Calculated properties

DFT-PBEsol predicts that the (100) FrCdP surface (P4/nmm, no. 129) (6.7 Å film) has a surface energy of 0.42 J/m². PBEsol+D3(BJ) gives the (110) Cs$_5$HF$_4$ surface (I4/m, no. 87) (20.1 Å film) (remark: doubtful: it includes the strain energy of another functional's geometry) a surface energy of 0.39 J/m². HSE12s gives the (101) surface of MgLa2P2 (P4/mbm) (10.6 Å film) (remark: doubtful: it includes the strain energy of another functional's geometry) a surface energy of 1.46 J/m². DFT-PBEsol gives the (010) surface of La5YSb6 (C2/m) (13.6 Å film) a surface energy of 1.03 J/m². MACE-MPA-0 (machine-learned potential) predicts that the (001) pyrite-type PbO$_2$ surface (8.1 Å film) has a surface energy of 0.85 J/m². r2SCAN+D3(BJ)-ATM predicts that the (001) KZrF$_5$ surface (Immm, no. 71) (9.1 Å film) has a surface energy of 0.21 J/m². MACE-MPA-0 (machine-learned potential) gives the (010) surface of AcBr2I (Cmcm) (12.2 Å film) a surface energy of 0.01 J/m². r2SCAN+SOC gives the (11-20) WTiSiC$_3$ surface (P3m1, no. 156) (4.7 Å film) (remark: doubtful: it includes the strain energy of another functional's geometry) a surface energy of 1.99 J/m². r2SCAN+SOC gives the (100) surface of Ti3Pd7 (C2/m) (13.7 Å film) (remark: doubtful: it includes the strain energy of another functional's geometry) a surface energy of 1.99 J/m². rigid-ion Morse (force field) predicts that the (010) surface of BaCaO2 (Pnma) (9.2 Å film) has a surface energy of 1.12 J/m². r2SCAN+D3(BJ)-ATM gives the (010) ordered Hg$_{0.5}$Zn$_{0.5}$S surface (Pmc2$_1$, no. 26) (20.7 Å film) a surface energy of 0.36 J/m². PET-MAD-S 1.6 (machine-learned potential) gives the (001) Ta$_2$Nb$_2$Ru surface (I4/mmm, no. 139) (16.3 Å film) a surface energy of 2.72 J/m². DFT-PBEsol predicts that the (110) Rh$_5$CuAl$_4$ surface (P4/mmm, no. 123) (4.2 Å film) has a surface energy of 2.25 J/m². DFT-HSE06 gives the (10-10) surface of Sc6MnAs2 (P-62m) (18.7 Å film) (remark: doubtful: it includes the strain energy of another functional's geometry) a surface energy of 1.06 J/m². PET-OMAD-S (machine-learned potential) predicts that the (110) Pt$_5$Au surface (P4/mmm, no. 123) (9.9 Å film) has a surface energy of 1.91 J/m². DFT-r2SCAN gives the (110) VWGeSi$_3$ surface (P4mm, no. 99) (9.0 Å film) a surface energy of 2.17 J/m². DFT (LDA) gives the (0001) MgNi$_2$Cu$_3$ surface (R-3m, no. 166) (18.8 Å film) (remark: doubtful: it includes the strain energy of another functional's geometry) a surface energy of 1.75 J/m². DFT-PBEsol gives the (001) Hf$_2$CoNi$_6$ surface (C2/m, no. 12) (11.9 Å film) a surface energy of 2.50 J/m². DFT-PBEsol predicts that the (100) Ba$_2$ZnBi$_2$ surface (Cmc2$_1$, no. 36) (4.9 Å film) has a surface energy of 0.54 J/m². MACE-MPA-0 (machine-learned potential) predicts that the (0001) Co$_2$Ni$_3$Cu surface (P-3m1, no. 164) (18.2 Å film) has a surface energy of 1.73 J/m². DFT-PBEsol gives the (010) HfZrSn surface (Pnma, no. 62) (9.6 Å film) a surface energy of 1.76 J/m². DFT-r2SCAN gives the (11-20) surface of V2RhC (P63/mmc) (4.2 Å film) a surface energy of 2.95 J/m². PET-OMat-S (machine-learned potential) gives the (11-20) Sc$_4$Au$_2$CuGa surface (R-3m, no. 166) (7.0 Å film) a surface energy of 1.11 J/m². DFT-HSE06 predicts that the (001) surface of KLiO (Cmce) (12.8 Å film) has a surface energy of 0.84 J/m². DFT-PBEsol gives the (110) Fe$_8$Zn surface (I4/mmm, no. 139) (11.9 Å film) a surface energy of 2.96 J/m². r2SCAN+SOC gives the (100) Y$_2$ScGe$_2$ surface (P4/mbm, no. 127) (14.5 Å film) (remark: doubtful: it includes the strain energy of another functional's geometry) a surface energy of 1.55 J/m². r2SCAN+D3(BJ)-ATM gives the (010) Ba$_2$ThCu$_2$Se$_5$ surface (C2/m, no. 12) (6.3 Å film) a surface energy of 0.92 J/m². DFT-HSE06 predicts that the (10-10) ordered Zr$_{0.5}$Ti$_{0.5}$N surface (P-3m1, no. 164) (6.3 Å film) (remark: doubtful: it includes the strain energy of another functional's geometry) has a surface energy of 2.59 J/m². PET-OMAD-S (machine-learned potential) predicts that the (100) ordered Ga$_{0.5}$Al$_{0.5}$As surface (Imm2, no. 44) (5.6 Å film) has a surface energy of 0.48 J/m². DFT (LDA) gives the (001) CoNi$_4$ surface (I4/m, no. 87) (5.2 Å film) (remark: doubtful: it includes the strain energy of another functional's geometry) a surface energy of 3.24 J/m². DFT-HSE06 predicts that the (100) AgZn$_2$GaS$_4$ surface (I-42m, no. 121) (11.0 Å film) has a surface energy of 0.69 J/m². optB88-vdW gives the (010) surface of Mg3HfTi2N6 (C2/m) (9.2 Å film) (remark: doubtful: it includes the strain energy of another functional's geometry) a surface energy of 2.62 J/m².